Simulation summary

According to rSCAN, Ba2LaTaO6 (R-3) (+0.75% uniaxial strain along [1-100]) (remark: doubtful) has a me* of 0.76 m0. At the DFT-r2SCAN level, monoclinic W2Hf2C3 (C2/m) shows a density of 14.27 g/cm^3, an average distance from each atom to its closest neighbor of 2.140 Å, a lattice parameter a of 10.72 Å, a b-axis length of 3.166 Å, a lattice parameter c of 5.420 Å and an interaxial angle β in the conventional cell of 105.7 degrees. According to rev-vdW-DF2, hexagonal nitrogen (P63/mmc) (at 1.5 GPa) has a median energy of optical transitions of 10.71 eV. At the DFT-PBEsol level, monoclinic Al3GaBP5 (Cm) shows a hole effective mass mh* harmonically averaged over directions of 0.297 m0.